First-principles data

1. reaction Mo(CH2CHCH2)Cp(CO)2* → Mo(CH2CHCH)Cp(CO)2* + H* on Mo(110) precovered with 1.7 CH2CHCH2 per nm², slab cell with a surface area of 1.75 nm²: harmonic transition-state theory on rev-vdW-DF2 (remark: this method missed its lab check on clean surfaces' barriers; an adsorbed state may be short-lived; may be too fast, as any rise to the separated fragments isn't counted) log10(k_f/s⁻¹) at 200 °C 9.8, log10(k_f/s⁻¹) at 300 °C 10.4, log10(k_f/s⁻¹) at 400 °C 10.9
2. reaction cymene* + O* → cyclo[C(CH(CH2)(CH3))CHCHC(CH3)CHCH]* + OH* on Ru(10-15), cymene: p-cymene: harmonic transition-state theory on r2SCAN+rVV10//rev-vdW-DF2 (remark: the same calculation in rev-vdW-DF2 missed its lab check on barriers) log10 of the forward rate coefficient in s⁻¹ per surface site at 200 °C, for unit coverages of the reactants -2.4, log10 of the forward rate coefficient in s⁻¹ per surface site at 300 °C, for unit coverages of the reactants 0.3, log10 of the forward rate coefficient in s⁻¹ per surface site at 400 °C, for unit coverages of the reactants 2.2, log10 k_b (s⁻¹ per site, unit coverages) at 300 °C -0.2
3. the reaction Mo(NH3)F* → MoF* + NH3* on Mo/N-terminated β-Mo2N(001): harmonic transition-state theory on rev-vdW-DF2 (remark: this method missed its lab check on barriers) log10(k_f/s⁻¹) at 200 °C 9.8, log10(k_f/s⁻¹) at 300 °C 10.2, log10(k_f/s⁻¹) at 400 °C 10.6
4. Ti(HBr)NBr2* formation from Ti(NH)Br3* on N/Ti-terminated TiN(100): harmonic transition-state theory on RPBE//rev-vdW-DF2 log10(k_f/s⁻¹) at 200 °C -8.7, log10(k_f/s⁻¹) at 300 °C -4.8, log10(k_f/s⁻¹) at 400 °C -2.0
5. reaction H2* → 2 H* on Al/Sc-terminated Al3Sc(111) precovered with 13.8 N per nm², slab cell with a surface area of 1.16 nm²: harmonic transition-state theory on rev-vdW-DF2 (remark: this method missed its lab check on clean surfaces' barriers; the surface itself rearranges; the layer rearranges into a lower form than its reference; counts from the reactant's rearranged layer; the layer is metastable) log10(k_f/s⁻¹) at 200 °C 3.1, log10(k_f/s⁻¹) at 300 °C 4.3, log10(k_f/s⁻¹) at 400 °C 5.1, log10 k_b (s⁻¹ per site, unit coverages) at 300 °C -6.0
6. H loss from SiHBr* to give SiBr* and H* on Si-terminated C49-TiSi2(021) (a axis shortest, b axis longest): harmonic transition-state theory on r2SCAN+rVV10//rev-vdW-DF2 (remark: the same calculation in rev-vdW-DF2 missed its lab check on barriers) log10(k_f/s⁻¹) at 200 °C 10.0, log10(k_f/s⁻¹) at 300 °C 10.5, log10(k_f/s⁻¹) at 400 °C 11.0, log10 k_b (s⁻¹ per site, unit coverages) at 300 °C 5.8
7. surface reaction Rh(CH2CHCH2)3(ads) + O(ads) → Rh(CH2CHCH2)2(ads) + CH2CH(CH2)O(ads) on Rh(211): harmonic transition-state theory on r2SCAN+rVV10//rev-vdW-DF2 (remark: the same calculation in rev-vdW-DF2 missed its lab check on barriers; a much lower path may exist; only an estimate, as no saddle converged; the slab's lower magnetic state isn't used) log10 of the forward rate coefficient in s⁻¹ per surface site at 200 °C, for unit coverages of the reactants -0.2, log10 of the forward rate coefficient in s⁻¹ per surface site at 300 °C, for unit coverages of the reactants 2.2, log10 of the forward rate coefficient in s⁻¹ per surface site at 400 °C, for unit coverages of the reactants 3.8, log10 k_b (s⁻¹ per site, unit coverages) at 300 °C 3.9
8. the reaction SiClF2* → SiClF* + F* on Mo/Si-terminated tetragonal MoSi2(110): harmonic transition-state theory on RPBE//rev-vdW-DF2 log10(k_f/s⁻¹) at 200 °C 4.8, log10(k_f/s⁻¹) at 300 °C 6.2, log10(k_f/s⁻¹) at 400 °C 7.2, log10 k_b (s⁻¹ per site, unit coverages) at 300 °C 11.0
9. the reaction CH3CH2OH* + F* → CH3CH2O* + HF* on Ir(111): harmonic transition-state theory on optB88-vdW//rev-vdW-DF2 (remark: the same calculation in rev-vdW-DF2 missed its lab check on barriers; a lower minimum lies just before the saddle) log10 of the forward rate coefficient in s⁻¹ per surface site at 200 °C, for unit coverages of the reactants 12.6, log10 of the forward rate coefficient in s⁻¹ per surface site at 300 °C, for unit coverages of the reactants 12.9, log10 of the forward rate coefficient in s⁻¹ per surface site at 400 °C, for unit coverages of the reactants 13.1
10. the reaction SiBrN(CH3)2* → SiN(CH3)2* + Br* on Si-terminated NbSi2(10-12): harmonic transition-state theory on r2SCAN+rVV10//rev-vdW-DF2 (remark: the same calculation in rev-vdW-DF2 missed its lab check on barriers) log10(k_f/s⁻¹) at 200 °C 5.8, log10(k_f/s⁻¹) at 300 °C 7.2, log10(k_f/s⁻¹) at 400 °C 8.1, log10 k_b (s⁻¹ per site, unit coverages) at 300 °C 1.8
11. reaction Ni(iPr-amd)2* → Ni(iPr-amd)* + iPr-amd* on Al/Ni-terminated NiAl(110), iPr-amd: N,N'-diisopropylacetamidinate: harmonic transition-state theory on r2SCAN+rVV10//rev-vdW-DF2 (remark: the same calculation in rev-vdW-DF2 missed its lab check on barriers; the barrier may be far too high, as the path may not begin at the reactant's lowest pose; only an estimate, as no saddle converged) log10(k_f/s⁻¹) at 200 °C 1.5, log10(k_f/s⁻¹) at 300 °C 3.6, log10(k_f/s⁻¹) at 400 °C 5.1, log10 k_b (s⁻¹ per site, unit coverages) at 300 °C -9.1, base-10 logarithm of the reactive sticking coefficient at 300 °C 0.0
12. loss of one H atom from adsorbed CH3CH(CH3)NCHC to the surface, forming CH3C(CH3)NCHC* and H*, on Si-terminated NiSi2(111): harmonic transition-state theory on RPBE//rev-vdW-DF2 log10(k_f/s⁻¹) at 200 °C -1.5, log10(k_f/s⁻¹) at 300 °C 1.0, log10(k_f/s⁻¹) at 400 °C 2.7, log10 k_b (s⁻¹ per site, unit coverages) at 300 °C 7.0
13. the reaction CH3CH(CH3)OH* → CH3C(CH3)OH* + H* on Cu(111): harmonic transition-state theory on RPBE//rev-vdW-DF2 (remark: the saddle is mainly another motion than the bond's breaking; the reactant is unbound in this method, so this means little) log10(k_f/s⁻¹) at 200 °C -0.5, log10(k_f/s⁻¹) at 300 °C 1.7, log10(k_f/s⁻¹) at 400 °C 3.4